Computed values

r2SCAN meta-GGA run on amorphous In-Ga-Zn-O (In:Ga:Zn = 1:3:6), O atom (bonded to 2 Ga and 1 Zn; to 3 Ga and 1 Zn without the defect; 2.23 Å from the defect) at an O vacancy holding one H (charge +1; as H on metal; the missing O was bonded to 2 Ga and 1 Zn; nearest metals Ga at 1.8 Å, Zn at 2.3 Å, Ga at 2.3 Å, Zn at 3.1 Å and Ga at 3.1 Å) (remark: not checked against measurements; a learned potential made the glass; without the cell's charged background, about 0.2 eV higher per unit of positive charge; with the core hole its sign may differ) finished: initial-state O 1s binding-energy shift (relative to its element's mean in the defect-free film) = 0.41 eV, initial-state O 1s binding-energy shift (relative to the same atom without the defect) = 0.31 eV
r2SCAN meta-GGA run on a-In-Zn-O (cation ratio In:Zn = 2:1), O atom (bonded to 3 In; 2.70 Å from the defect) at an O vacancy holding one H (charge +1; as H on metal; the missing O was bonded to 4 In; nearest metals In at 2.1 Å, In at 2.2 Å, In at 2.6 Å, In at 3.0 Å and In at 3.5 Å) (remark: not checked against measurements; a learned potential made the glass; without the cell's charged background, about 0.2 eV higher per unit of positive charge; with the core hole its sign may differ) finished: initial-state O 1s binding-energy shift (relative to its element's mean in the defect-free film) = -0.04 eV, initial-state O 1s binding-energy shift (relative to the same atom without the defect) = 0.15 eV
r2SCAN meta-GGA run on amorphous In-Ga oxide (In:Ga = 1:2), O atom (bonded to 1 In and 2 Ga; 3.06 Å from the defect) at an O vacancy holding two H (charge +2; as one H on metal and a hydroxyl; the missing O was bonded to 4 Ga; nearest metals Ga at 1.8 Å, Ga at 2.0 Å, Ga at 2.2 Å, Ga at 2.2 Å and Ga at 3.3 Å) (remark: not checked against measurements; a learned potential made the glass; without the cell's charged background, about 0.2 eV higher per unit of positive charge; with the core hole its sign may differ) finished: initial-state O 1s binding-energy shift (relative to its element's mean in the defect-free film) = -0.08 eV, initial-state O 1s binding-energy shift (relative to the same atom without the defect) = 0.13 eV
r2SCAN meta-GGA run on a-InGaZnO₄ at a low density of 4.75 g/cm³, O atom (bonded to 2 In and 1 Zn; 1.70 Å from the defect) at interstitial H (charge +1; as a hydroxyl; nearest metals Ga at 2.5 Å, Ga at 2.5 Å, Zn at 2.6 Å, In at 2.9 Å and In at 3.2 Å) (remark: not checked against measurements; a learned potential made the glass; the structure isn't a minimum in HSE06; without the cell's charged background, about 0.2 eV higher per unit of positive charge; with the core hole its sign may differ) finished: initial-state O 1s binding-energy shift (relative to its element's mean in the defect-free film) = 0.32 eV, initial-state O 1s binding-energy shift (relative to the same atom without the defect) = 0.70 eV
r2SCAN meta-GGA run on amorphous Ga₂O₃, O atom (bonded to 3 Ga; to 2 Ga without the defect; 3.65 Å from the defect) at interstitial H (charge -1; as a hydroxyl; nearest metals Ga at 2.5 Å, Ga at 2.5 Å, Ga at 2.6 Å, Ga at 2.7 Å and Ga at 2.7 Å) (remark: not checked against measurements; a learned potential made the glass; metals trap two of the electrons, and in HSE06 such forms are almost never as stable as charge +1; includes a lasting rearrangement of the glass; without the cell's charged background, about 0.2 eV higher per unit of positive charge; with the core hole its sign may differ) finished: initial-state O 1s binding-energy shift (relative to its element's mean in the defect-free film) = 0.04 eV, initial-state O 1s binding-energy shift (relative to the same atom without the defect) = 0.77 eV
r2SCAN meta-GGA run on amorphous In-Ga-Zn oxide (In:Ga:Zn = 4:2:3), O atom (bonded to 1 In, 1 Ga and 1 Zn; 2.98 Å from the defect) at an O vacancy holding one H (charge +1; as H on metal; the missing O was bonded to 1 In, 1 Ga and 1 Zn; nearest metals Ga at 1.9 Å, Zn at 2.3 Å, In at 2.6 Å, Zn at 3.0 Å and In at 3.5 Å) (remark: not checked against measurements; a learned potential made the glass; without the cell's charged background, about 0.2 eV higher per unit of positive charge; with the core hole its sign may differ) finished: initial-state O 1s binding-energy shift (relative to its element's mean in the defect-free film) = -0.27 eV, initial-state O 1s binding-energy shift (relative to the same atom without the defect) = 0.19 eV
r2SCAN meta-GGA run on amorphous In-Ga-Zn oxide (In:Ga:Zn = 2:1:2), O atom (bonded to 2 In and 2 Zn; 3.55 Å from the defect) at an O vacancy holding one H (charge +1; as H on metal; the missing O was bonded to 3 In and 1 Ga; nearest metals Ga at 1.8 Å, In at 2.4 Å, In at 2.5 Å, In at 2.5 Å and Ga at 3.6 Å) (remark: not checked against measurements; a learned potential made the glass; without the cell's charged background, about 0.2 eV higher per unit of positive charge; with the core hole its sign may differ) finished: initial-state O 1s binding-energy shift (relative to its element's mean in the defect-free film) = 0.29 eV, initial-state O 1s binding-energy shift (relative to the same atom without the defect) = 0.16 eV
r2SCAN meta-GGA run on amorphous In-Ga-Zn oxide (In:Ga:Zn = 5:1:3), O atom (of a hydroxyl; neighbours In at 2.17 Å (which has 6 O), In at 2.24 Å (6 O), In at 2.34 Å (6 O); H at 0.973 Å; 0.97 Å from the defect) at an O vacancy holding two H (charge +2; as one H on metal and a hydroxyl; the missing O was bonded to 3 In and 1 Zn; nearest metals In at 2.0 Å, In at 2.5 Å, In at 2.6 Å, Zn at 2.6 Å and In at 3.6 Å) (remark: not checked against measurements; a learned potential made the glass; without the cell's charged background, about 0.2 eV higher per unit of positive charge; with the core hole its sign may differ) finished: initial-state O 1s binding-energy shift (relative to its element's mean in the defect-free film) = 0.96 eV, initial-state O 1s binding-energy shift (relative to the same atom without the defect) = 1.81 eV